When the reaction Rh(cyclo[CCHCHCHCH])(CH2CHCHCH2)* → Rh(CH2CHCHCH2)* + cyclo[CCHCHCHCH]* on Rh(111) is calculated with harmonic transition-state theory on RPBE//rev-vdW-DF2 (remark: an adsorbate's ring lies on the surface, and has nearly left its metal), the lg(k_fwd/s⁻¹) at 200 °C is 2.4, the lg(k_fwd/s⁻¹) at 300 °C is 4.2 and the lg(k_fwd/s⁻¹) at 400 °C is 5.5. We ran ωB97M-V/SMD//B3LYP-D4 with no outer waters on the association of [MoO3(OH)]⁻ with C7H6O3 in aqueous solution, yielding [MoO2(C7H4O3)(OH)(H2O)]⁻ (ligand, in any protonation state: salicylate) (remark: not checked against measurements, and ωB97M-V/SMD's mean absolute error on binding constants is 9.3 log units) and found that its log K value for the reaction at 25 °C is -2.3 and its standard Gibbs energy of reaction (Δ_rG°) at 25 °C is 13.0 kJ/mol. When the reaction Si-O + CH3OH → Si-OCH3 + H-O of one molecule with one Si-O bond in amorphous silicon oxycarbide with 9% C and no H (modelled as Si42C10O64) (at one 1.63 Å bond picked as typical, with the attacked Si bonded to 4 O, and the leaving O to 2 Si at an angle of 134° to the bond) is calculated with r²SCAN on r²SCAN+rVV10 geometries (remark: the same calculation in r2SCAN+rVV10 missed its lab check on reaction energies; the glass is a bond-switching model), the reaction energy relative to the gas-phase molecule and the pristine glass (negative = exothermic) is 1.18 eV. We ran DFT-r2SCAN on molybdenum hemicarbide (space group Pbcn, no. 60) (ζ-Fe2N-type (a < c < b), shear on the (100) plane in the [001] direction, all other stress components relaxed) and found that its true (Cauchy) shear stress when sheared by 1.4% is 2.48 GPa, its true (Cauchy) shear stress when sheared by 3.5% is 6.14 GPa, its true (Cauchy) shear stress when sheared by 7% is 11.8 GPa, its true (Cauchy) shear stress when sheared by 10.5% is 16.6 GPa, its true (Cauchy) shear stress when sheared by 14% is 20.0 GPa and its true (Cauchy) shear stress when sheared by 15.8% is 20.8 GPa. We ran r²SCAN ΔSCF on r²SCAN+rVV10 geometries on a C atom (bonded to H and 2 C, and to Ir of the surface; one of 2 alike) of intact adsorbed Pt(MeCp)Me3 on pristine Ir(111) (adsorbed at a surface density of 0.98 × 10¹⁴ per cm²) (remark: not checked against measurements) and found that its core-level C 1s binding-energy shift (relative to C bonded to H, 2 C and Pt in gaseous Pt(MeCp)Me3, a mean over 2 such atoms, after adding the adsorbate-free surface's work function) is -0.69 eV, its initial-state part of the C 1s shift (relative to C bonded to H, 2 C and Pt in gaseous Pt(MeCp)Me3, a mean over 2 such atoms, after adding the adsorbate-free surface's work function) is 1.67 eV and its final-state (screening) part of the C 1s shift (relative to C bonded to H, 2 C and Pt in gaseous Pt(MeCp)Me3, a mean over 2 such atoms, after adding the adsorbate-free surface's work function) is -2.36 eV. We ran r²SCAN+rVV10 on a C atom (in C10H24N3W; bonded to N and 3 C; C-N 1.50 Å, C-C 1.53 to 1.54 Å) of the adsorbed product of the step O-H* + W(NtBu)2(NMe2)2 → O-W(NtBu)2(NMe2)* + HNMe2 on hydroxylated monoclinic HfO2(-111), with 2.3 terminal OH and 2.3 bridging OH per nm² (coverage 0.76 per nm²) (remark: the product may have lower forms) and found that its height above the topmost non-hydrogen atom of the adsorbate-free surface is 1.8 Å. When atomic N on the Si-terminated TaSi2(10-12) surface (the most weakly bound atom of an adsorbed layer of 4.9 N atoms/nm² (5 per cell), with the others left on the surface, most stable site) is calculated with rev-vdW-DF2, the vertical position of N above the clean surface's outermost atoms is 0.38 Å, the closest nitrogen–silicon contact distance is 1.71 Å, the closest nitrogen–tantalum contact distance is 2.08 Å, the shortest distance from this nitrogen atom to another nitrogen atom of the layer is 4.62 Å and the AIM atomic charge q_N is -1.70 e. When [BiBr(H2O)7]²⁺(aq) (singlet complex with a dodecahedral structure) is calculated with ωB97M-V/SMD//B3LYP-D4 with no outer waters, the q_IAO(Bi) is 1.68 e, the bromine ligand partial charge from intrinsic atomic orbital analysis is -0.56 e, the mean q_IAO per H₂O ligand is 0.13 e and the IAO charge on the most positive H is 0.434 e. We ran DFT-r2SCAN on an O atom (bonded to 1 Ga and 2 Zn; to 2 In and 1 Zn without the defect; 2.71 Å from the defect) at interstitial H (charge -1; as a hydroxyl; nearest metals Zn at 2.3 Å, Zn at 2.4 Å, Zn at 2.5 Å, Zn at 2.6 Å and In at 2.8 Å) in amorphous In-Ga-Zn oxide (In:Ga:Zn = 2:1:3) (remark: not checked against measurements; a learned potential made the glass; metals trap two of the electrons, and in HSE06 such forms are almost never as stable as charge +1; includes a lasting rearrangement of the glass; without the cell's charged background, about 0.2 eV higher per unit of positive charge; with the core hole its sign may differ) and found that its O 1s binding energy shift without final-state effects, relative to the O average in the defect-free film is -0.26 eV and its initial-state O 1s core-level binding energy shift relative to the same atom in the defect-free structure is -0.28 eV. When gaseous Nb(SH)3 (name: tris(sulfanyl)niobium) is calculated with B2GP-PLYP-D3(BJ)//ωB97X-D3(BJ) (remark: not checked against measurements; the neutral has a lower form; this method's vertical and adiabatic electronic energies are in an impossible order, so at least one is poor), the adiabatic electron affinity (anion optimises to a rearranged structure) is 3.29 eV. When La-doped antipolar orthorhombic Pbca Hf0.5Zr0.5O2 with 12.5% La on the cation sites and 3.12% charge-compensating O vacancies on the O sites (in-plane cell vectors of the polar phase's (001) plane scaled by 0% biaxial strain, own orientation of lowest energy, one special quasi-random Hf14Zr14La4O62 cell) is calculated with HSE06 on r²SCAN+rVV10 geometries (remark: not checked against measurements), the E_HOMO − E_HOMO(polar Pca2_1 film), anion-aligned is -0.06 eV and the E_CBM − E_CBM(polar Pca21 film), aligned at the anions is -0.04 eV. We ran DFT-r2SCAN on Ag on Ge's site in rutile GeO2 (space group P42/mnm) (net spin 0 μB at charge +1 and 1 μB at charge 0, in a metastable form at charge +1) (remark: from an extrapolated curve; such barriers missed their lab check, and real ones can be far lower) and found that its classical thermal barrier for electron capture from the 1D configuration-coordinate model, starting charge state +1 is 0.65 eV. We ran r²SCAN+rVV10 on r²SCAN geometries on cleavage on the (111) plane of CdS (space group F-43m) (with a stepped cut in a cell of 8.31 × 8.31 Å at 60°) (remark: not checked against measurements; may depend on the slab's thickness) and found that its relaxed cleavage energy (sum over both faces, most stable structure found in r2SCAN) is 1.424 J/m2. We ran DFT-r2SCAN on diffusion of interstitial He in titanium (space group P63/mmc, no. 194) (highest TS for 2D diffusion in the (001) plane, He coordination: 3 Ti) (remark: rough, from a coarse k-mesh) and found that its trace of the relaxation volume tensor is 8.8 Å3. We ran DFT-r2SCAN on Ti at the coincidence interface of Ir(111) with Ta-terminated WC-type TaN(0001) (substituting on the most open Ir site, one solute atom per 1.02 nm², matched at 16:13 surface cells, rotated by 13.9°, TaN strained by 2.7% and 2.7%) (remark: not checked against measurements; an idealized interface, with no sites tried inside the TaN) and found that its energy change on moving the solute from a substitutional site in bulk Ir to the segregation site is 1.29 eV. When an O atom (bonded to 3 Ga at 1.87 to 1.91 Å) (the higher in coupling of 2 such) in a-Ga2O3 (melt-quench model no. 7, without defects) is calculated with r²SCAN with semicore states (remark: such values missed their lab check; a learned potential made the glass), the ¹⁷O C_Q is 7.06 MHz. We ran PW6B95-D3(BJ)//ωB97X-D3(BJ) on an intermediate of the gas-phase oxidative addition Pt(CH3)2 + PH3 → PtH(CH3)2(PH2) (singlet, with both the old and the new bonds) (remark: not checked against measurements; strong spin-orbit coupling is left out) and found that its relative enthalpy ΔH at 298 K (isolated reactants taken as zero) is -73.0 kJ/mol. We ran PBE0-D3(BJ)/SMD//B3LYP-D4 on the reaction of F⁻ with SiF3-C6H5 in water that breaks the Si-C bond (cluster model of an as-made or post-plasma low-k film) (3 additional explicit water molecules, 1 M etchant, associative mechanism) (remark: this method missed its lab check; no saddle was found, so a constrained structure stands in for it) and found that its activation free energy from the separated reactants to the first transition state (Si–F bond formation) at 25 °C is 32.9 kJ/mol. When C on Si's site in β-Si3N4 (space group P63/m) (net spin 1 μB at charge -1 and 0 μB at charge -2) is calculated with HISS (remark: one charge is never the lowest (negative U)), the ΔQ (-1/-2) is 2.31 amu^½ Å and the largest atomic displacement between the -1 and -2 charge states is 0.40 Å. When the reaction O-H* + TiCl4 → O-TiCl3* + HCl (first ligand exchange) on GaN(0001), with OH on three in four of the top Ga atoms and H2O on the rest (1.05 nm² cell) is calculated with r²SCAN+rVV10 (remark: not checked against measurements; the polar slab has an unscreened field), the best-site reaction energy including product desorption, from separated reactants to separated products (best of the sites found) is -1.21 eV. When an O atom (bonded to 1 Ga and 3 Zn at 1.84 to 2.09 Å) (the higher in coupling of 2 such) in amorphous Ga-Zn oxide (Ga:Zn = 1:2) (defect-free, quenched sample 5) is calculated with LAK on r²SCAN geometries (remark: such values missed their lab check; a learned potential made the glass), the ¹⁷O C_Q is -2.58 MHz. We ran r²SCAN+rVV10 on a 4-atom Pd cluster on Pt(111) (lowest form found, unreacted with the surface) (remark: this method missed its lab check; the program warned about an electronic state; this method wrongly makes the bulk metal magnetic) and found that its excess energy per atom relative to the bulk metal is 0.47 eV. We ran DFT-r2SCAN on Al diffusion along the Σ11 (113)[1-10] symmetric tilt grain boundary in bcc Mo (remark: this method missed its lab check) and found that its E_m of the substitutional Al–Mo vacancy pair along [1-10] is 1.78 eV, its E_m of the substitutional Al–Mo vacancy pair along [33-2] is 2.04 eV, its diffusion barrier of the Al interstitial or interstitialcy along [1-10] is 0.96 eV and its diffusion barrier of the Al interstitial or interstitialcy along [33-2] is 2.04 eV. When Al(CH3)2 adsorbed on Al-terminated Al3Ta(110) precovered with 17.2 F per nm² (periodic surface cell of 1.4 square nanometres) is calculated with rev-vdW-DF2 (remark: this method missed its lab check on clean surfaces; the surface itself rearranges; the layer rearranges into a lower form than its reference; may include a further rebuilding of the surface; the layer is metastable; it binds differently on the clean surface), the ΔE_ads relative to the clean surface (positive = weaker adsorption) is -0.60 eV. We ran DFT-r2SCAN on interstitial O next to interstitial O in cubic Y2O3 (space group Ia-3) (charge 0, C1 symmetry) and found that its length of the defect's shortest O-O bond is 1.469 Å, its bond length O–O, 2nd shortest at the defect is 1.478 Å and its total spin magnetic moment is 0 μB. When a surface Zn atom (bonded to 4 O; 1.3 Å below the adsorbate-free surface's top heavy atom; one of 3 alike) beside reacted HCOOH (split into OH (on Zn) and CHO (on O and Zn)) on (0001)-oriented wurtzite-phase ZnO, surface-hydroxylated to 5.6 bridging OH groups/nm² (adsorbed at a surface density of 0.92 × 10¹⁴ per cm²) is calculated with r²SCAN ΔSCF on r²SCAN+rVV10 geometries (remark: the slab has an unscreened polarization field; the slab's own field lowers the top's lines by roughly 0.2 eV against the substrate's; other products may be lower), the XPS chemical shift of Zn 2p3/2 from the substrate component is 0.45 eV and the initial-state Zn 2p3/2 chemical shift referenced to the substrate signal is 0.24 eV. We ran B2GP-PLYP-D3(BJ)//ωB97X-D3(BJ) on the gas-phase dissociative electron attachment e⁻ + Te(NEt2)(OH) → Te(NEt2)⁻ + OH (remark: not checked against measurements) and found that its thermochemical threshold at 0 K is 1.08 eV. We ran PBE0-D3(BJ) on the gas-phase reaction SiH2(NEt2)2 + HF → SiH2F(NEt2) + HNEt2 (remark: not checked against measurements; the reactants first form a complex; the barrier from the reactants' complex may be much higher) and found that its one-step enthalpic barrier at 298 K, measured from the isolated reactants is -2.6 kJ/mol. We ran DFT-r2SCAN on substitutional C on the O site in A-type lanthanum sesquioxide (spin-polarized, total moment 1 μB at charge state -1 and 0 μB at charge state -2) (remark: such values missed their lab check) and found that its emission FWHM at 0 K for electron capture in charge state -1 is 0.40 eV. When OH adsorbed on Al/Cu-terminated η2-CuAl(001) (axes b < c < a) is calculated with RPBE//rev-vdW-DF2 (remark: the same calculation in rev-vdW-DF2 missed its lab check), the formation energy with H2O(g) and H2(g) as reference states is -1.07 eV. We ran r²SCAN+rVV10 on a shorted capacitor of wurtzite Al0.67Sc0.33N (0001) between Mo(110) electrodes (8 cation planes thick, ordered alloy with zigzag chains of the rarer cation, bcc Mo strained to fit the film, single domain, with Y in place of all the outermost cations at its top interface, polarized away from the top interface, planes counted from the interface that the polarization points away from) (remark: not checked against measurements) and found that its Fermi-level density of states of cation layer 7 is 0.012 per eV per cation and its Fermi-level density of states of cation layer 8 is 0.057 per eV per cation. When an intermediate of the gas-phase ligand exchange Rh(Me-amd)(CO)2 + SiH3N(CH3)2 → Rh(N(CH3)2)(CO)2 + SiH3N(C(CH3)(NCH3))(CH3) (singlet, with both the old and the new bonds; Me-amd: N,N'-dimethylacetamidinate) is calculated with ωB97X-D3(BJ), the Rh-N internuclear distance for the bond broken in going from reactants to products is 2.09 Å, the Mayer bond order of the Rh–N bond broken in the reaction is 0.34, the Si-N internuclear distance for the bond broken in going from reactants to products is 1.99 Å, the Mayer bond order of the Si–N bond broken in the reaction is 0.61, the r_Rh–N (bond formed during the reaction) is 2.11 Å and the Mayer bond order of the new Rh–N bond made by the reaction is 0.37.